Computed values

Task: estimate the r²SCAN + spin-orbit coupling result for conduction-band electrons in ScBiSe₃ (P2₁/m, no. 11) (remark: The undoped crystal's own electrons and holes change the coefficient by 10 μV/K or more up to 10¹⁸ per cm³ at 600 K and up to 10¹⁹ at 900 K, and the second set's often at heavier doping and lower temperature too. Those values hang on the gap, and on giving electrons and holes the same relaxation time. r2SCAN usually makes a gap too narrow. HSE06 gives these bands a gap of 0.84 eV).
Answer: maximum S²σ/τ at 300 K 4.4 ×10¹⁰ W/(m K² s), maximum S²σ/τ at 600 K 11 ×10¹⁰ W/(m K² s) and maximum S²σ/τ at 900 K 17 ×10¹⁰ W/(m K² s)

Q: What does HSE06 + spin-orbit coupling give for p-type carriers in tetragonal beta-Bi₂O₃?
A: The maximum S²σ/τ at 300 K is 13 ×10¹⁰ W/(m K² s), the maximum S²σ/τ at 600 K is 25 ×10¹⁰ W/(m K² s) and the maximum S²σ/τ at 900 K is 30 ×10¹⁰ W/(m K² s).

Task: estimate the HSE06 + spin-orbit coupling result for p-type carriers in ZrPbTl₂Se₄ (C2/c, no. 15).
Answer: peak relaxation-time-normalized power factor at 300 K with S at least 100 μV K⁻¹ in absolute value 2.4 ×10¹⁰ W/(m K² s), peak relaxation-time-normalized power factor at 600 K with S at least 100 μV K⁻¹ in absolute value 6.5 ×10¹⁰ W/(m K² s) and peak relaxation-time-normalized power factor at 900 K with S at least 100 μV K⁻¹ in absolute value 15 ×10¹⁰ W/(m K² s)

Q: What does r²SCAN + spin-orbit coupling give for electrons in Sr7H12Cl2 (P-6)?
A: The maximum S²σ/τ at 300 K is 17 ×10¹⁰ W/(m K² s), the maximum S²σ/τ at 600 K is 32 ×10¹⁰ W/(m K² s) and the maximum S²σ/τ at 900 K is 38 ×10¹⁰ W/(m K² s).

Task: estimate the HSE06 + spin-orbit coupling result for p-type carriers in Ba₃SiS₅ (I4/mcm, no. 140).
Answer: maximum S²σ/τ at 300 K 8.9 ×10¹⁰ W/(m K² s), maximum S²σ/τ at 600 K 21 ×10¹⁰ W/(m K² s) and maximum S²σ/τ at 900 K 29 ×10¹⁰ W/(m K² s)

Q: What does r²SCAN + spin-orbit coupling give for conduction-band electrons in Zn₂Ca₂As₃ (C2/m, no. 12) (remark: The undoped crystal's own electrons and holes change the coefficient by 10 μV/K or more up to 10¹⁸ per cm³ at 600 K and up to 10¹⁹ at 900 K, and the second set's often at heavier doping and lower temperature too. Those values, of which some even have their sign reversed, hang on the gap, and on giving electrons and holes the same relaxation time. r2SCAN usually makes a gap too narrow. HSE06 gives these bands a gap of 0.80 eV)?
A: The maximum S²σ/τ at 300 K is 7.9 ×10¹⁰ W/(m K² s), the maximum S²σ/τ at 600 K is 15 ×10¹⁰ W/(m K² s) and the maximum S²σ/τ at 900 K is 19 ×10¹⁰ W/(m K² s).

Task: estimate the HSE06 + spin-orbit coupling result for p-type carriers in AuRbF₆ (R-3, no. 148) (remark: The holes are so heavy that they may hop rather than move in bands, which the calculation assumes).
Answer: maximum S²σ/τ at 300 K 4.9 ×10¹⁰ W/(m K² s), maximum S²σ/τ at 600 K 3.4 ×10¹⁰ W/(m K² s) and maximum S²σ/τ at 900 K 2.6 ×10¹⁰ W/(m K² s)

Q: What does HSE06 + spin-orbit coupling give for conduction-band electrons in KH₃FPO₄ (P2₁/c, no. 14)?
A: The maximum S²σ/τ at 300 K is 2.9 ×10¹⁰ W/(m K² s), the maximum S²σ/τ at 600 K is 8.7 ×10¹⁰ W/(m K² s) and the maximum S²σ/τ at 900 K is 15 ×10¹⁰ W/(m K² s).